DFT results

The reaction Nb-O + CH3OH → Nb-OCH3 + H-O of one molecule with one Nb-O bond in non-crystalline Nb2O5 (single typical site: bond length 1.83 Å, Nb under attack with 5 O neighbors, departing O with 2 Nb neighbors and a bond angle of 136°) was studied in r²SCAN+rVV10 (remark: a learned potential made the glass), where its calculated E_LUMO − E_HOMO at Γ for the starting cell without the molecule equals 3.30 eV and its calculated zone-centre energy gap of the cell before the neighbouring molecule reacts equals 3.20 eV. The reaction Si-O + NH3 → Si-NH2 + H-O of one molecule with one Si-O bond in non-crystalline HfSiO4 (single typical site: bond length 1.62 Å, Si under attack with 4 O neighbors, departing O with 2 Si neighbors and a bond angle of 133°) was studied in r²SCAN+rVV10 (remark: a learned potential made the glass; the search may have missed a lower form), where its calculated E_g(Γ) of the product cell equals 4.58 eV. The reaction Ta-O + HBr → Ta-Br + H-O of one molecule with one Ta-O bond in amorphous Ta2O5 (at one 1.89 Å bond picked for a low transition state, with the attacked Ta bonded to 5 O, and the leaving O to 2 Ta at an angle of 160° to the bond) was studied in PBE0-D3(BJ) on r²SCAN+rVV10 geometries (remark: a learned potential made the glass), where its calculated E_LUMO − E_HOMO at Γ for the starting cell without the molecule equals 5.48 eV. The reaction Si-C + H2S → Si-SH + H-C of one molecule with one Si-C bond in a-SiC:H (42 at.% H, Si40C44H60) (scission of one typical 1.86 Å bond, first shell of attacked Si: 1 H + 3 C, of departing C: 4 Si, Si–C–Si angles involving this bond 95°, 104° and 109°) was studied in PBE0-D3(BJ) on r²SCAN+rVV10 geometries (remark: the glass is a bond-switching model), where its calculated E_LUMO − E_HOMO at Γ for the starting cell without the molecule equals 4.47 eV, its calculated zone-centre energy gap of the cell before the neighbouring molecule reacts equals 4.45 eV, its calculated zone-center band gap of the transition-state supercell equals 4.43 eV and its calculated E_g(Γ) of the product cell equals 4.46 eV. The reaction Si-H + NH3 → Si-NH2 + H2 of one molecule with one Si-H bond in hydrogenated silicon-rich silicon nitride (SRN, a-SiN:H, H atomic fraction 13%) represented by Si52N56H16 (at one 1.48 Å bond picked as typical, with the attacked Si bonded to H at 1.48, N at 1.75, N at 1.76 and Si at 2.25 Å, and the leaving H to 1 Si) was studied in PBE0-D3(BJ) on r²SCAN+rVV10 geometries (remark: the glass is a bond-switching model), where its calculated E_LUMO − E_HOMO at Γ for the starting cell without the molecule equals 4.09 eV, its calculated zone-centre energy gap of the cell before the neighbouring molecule reacts equals 4.09 eV, its calculated zone-center band gap of the transition-state supercell equals 4.05 eV and its calculated E_g(Γ) of the product cell equals 4.14 eV. The reaction Si-N + HCl → Si-Cl + H-N of one molecule with one Si-N bond in non-crystalline Si4O5N2 (attack at Si bearing 3 O and 1 N, on one 1.84 Å bond picked for its low-lying product, the leaving N shared by 3 Si at 110° and 142° to the bond) was studied in PBE0-D3(BJ) on r²SCAN+rVV10 geometries (remark: a learned potential made the glass), where its calculated E_LUMO − E_HOMO at Γ for the starting cell without the molecule equals 6.07 eV, its calculated zone-centre energy gap of the cell before the neighbouring molecule reacts equals 6.10 eV, its calculated zone-center band gap of the transition-state supercell equals 6.12 eV and its calculated E_g(Γ) of the product cell equals 6.39 eV. The reaction La-O + H2S → La-SH + H-O of one molecule with one La-O bond in amorphous La2Si2O7 (at one 2.43 Å bond picked as typical, with the attacked La bonded to 6 O, and the leaving O to 1 Si and 2 La at angles of 116° and 136° to the bond) was studied in PBE0-D3(BJ) on r²SCAN+rVV10 geometries (remark: a learned potential made the glass; the attacked bond doesn't fully break), where its calculated E_g(Γ) of the product cell equals 5.98 eV. The reaction Si-O + HBr → Si-Br + H-O of one molecule with one Si-O bond in amorphous SiO_x network with stoichiometry x = 1.75 (represented by Si40O70) (site selected for a low-lying product state, Si–O distance 1.64 Å, first shell of 4 O for the attacked Si and 2 Si for the leaving O, Si–O–Si = 128°) was studied in PBE0-D3(BJ) on r²SCAN+rVV10 geometries (remark: the glass is a bond-switching model), where its calculated E_LUMO − E_HOMO at Γ for the starting cell without the molecule equals 6.75 eV, its calculated zone-centre energy gap of the cell before the neighbouring molecule reacts equals 6.75 eV and its calculated E_g(Γ) of the product cell equals 6.81 eV. Within PBE0-D3(BJ) on r²SCAN+rVV10 geometries, the reaction Si-O + NH3 → Si-NH2 + H-O of one molecule with one Si-O bond in non-crystalline Zn2SiO4 (at one typical 1.63 Å bond of the attacked SiO4 unit, leaving O shared by 1 Si and 2 Zn, its other bonds at 124° and 129° to this one) (remark: a learned potential made the glass) is found to have a calculated E_LUMO − E_HOMO at Γ for the starting cell without the molecule of 4.79 eV and a calculated zone-centre energy gap of the cell before the neighbouring molecule reacts of 4.72 eV. Within r²SCAN+rVV10, the reaction Ge-S + NH3 → Ge-NH2 + H-S of one molecule with one Ge-S bond in non-crystalline GeS2 (single typical site: bond length 2.22 Å, Ge under attack with 4 S neighbors, departing S with 2 Ge neighbors and a bond angle of 100°) (remark: a learned potential made the glass) is found to have a calculated E_LUMO − E_HOMO at Γ for the starting cell without the molecule of 1.50 eV, a calculated zone-centre energy gap of the cell before the neighbouring molecule reacts of 1.40 eV and a calculated E_g(Γ) of the product cell of 1.42 eV. Within r²SCAN+rVV10, the reaction Si-C + H2S → Si-SH + H-C of one molecule with one Si-C bond in OSG (SiCOH) with a Si-CH2-Si to Si-O-Si ratio of 1:3 (Si32C16O48H32 cell) (single typical site: bond length 1.85 Å, Si under attack with 2 O and 2 C neighbors, departing C with 2 H and 2 Si neighbors and angles to the bond of 110°, 110° and 111°) (remark: the glass is a bond-switching model) is found to have a calculated E_LUMO − E_HOMO at Γ for the starting cell without the molecule of 5.50 eV, a calculated zone-centre energy gap of the cell before the neighbouring molecule reacts of 5.48 eV, a calculated zone-center band gap of the transition-state supercell of 4.09 eV and a calculated E_g(Γ) of the product cell of 5.00 eV. The reaction Si-O + HBr → Si-Br + H-O of one molecule with one Si-O bond in amorphous Si42C10O64 cell representing H-free SiOC with 9 at.% C (single typical site: bond length 1.63 Å, Si under attack with 4 O neighbors, departing O with 2 Si neighbors and a bond angle of 134°) was studied in PBE0-D3(BJ) on r²SCAN+rVV10 geometries (remark: the glass is a bond-switching model), where its calculated E_LUMO − E_HOMO at Γ for the starting cell without the molecule equals 7.16 eV and its calculated zone-centre energy gap of the cell before the neighbouring molecule reacts equals 6.87 eV.